First-principles data

PBEsol ΔSCF on r²SCAN+rVV10 geometries predicts that a surface Al atom (bonded to 5 O; 1.5 Å below the adsorbate-free surface's top heavy atom) beside reacted SiMe3(OH) (split into C2H7OSi (on Al and O) and CH3 (on Al)) on clean (0001)-oriented α-Al$_{2}$O$_{3}$ surface (adsorption density 0.73 nm⁻²) (remark: its lab check passed, but had no case like this; its calibration, in a metal, may not carry over; other products may be lower) has a core-level Al 2p3/2 binding energy (from the vacuum level of the adsorbate-free surface, calibrated to one measured line) of 78.73 eV.
RPBE ΔSCF on r²SCAN+rVV10 geometries predicts that a surface Al atom (bonded to 6 Ru and 4 Al, and to Ru of the adsorbate; level with the adsorbate-free surface's top heavy atom; one of 2 alike) beside reacted Ru(EtCp)2 (split into C14H17Ru (on Al and Ru) and H (on Ru)) on bare RuAl(110) (coverage 1.00 per nm²) (remark: its lab check passed, but had no case like this; its calibration, in a metal, may not carry over; other products may be lower) has a core-level Al 2p3/2 binding energy (from the Fermi level, calibrated to one measured line) of 72.14 eV.
RPBE ΔSCF on r²SCAN+rVV10 geometries gives a surface Al atom (bonded to 6 Ni and 3 Al, and to Cl of the adsorbate; 0.1 Å above the adsorbate-free surface's top heavy atom; one of 4 alike) beside intact adsorbed ZrCl4 on bare NiAl(110) (coverage 1.08 per nm²) (remark: its lab check passed, but had no case like this; its calibration, in a metal, may not carry over) a core-level Al 2p3/2 binding energy (from the Fermi level, calibrated to one measured line) of 72.82 eV.
HSE06 ΔSCF on r²SCAN+rVV10 geometries predicts that a surface Al atom (bonded to 3 N and H; 0.1 Å below the adsorbate-free surface's top heavy atom) beside reacted SiHMe3 (split into C2H7Si (on Al and N) and CH3 (on Al)) on AlN(10$\bar{1}$0) (clean surface) (adsorption density 1.08 nm⁻²) (remark: its lab check passed, but had no case like this; its calibration, in a metal, may not carry over; other products may be lower) has a core-level Al 2p3/2 binding energy (from the vacuum level of the adsorbate-free surface, calibrated to one measured line) of 77.85 eV.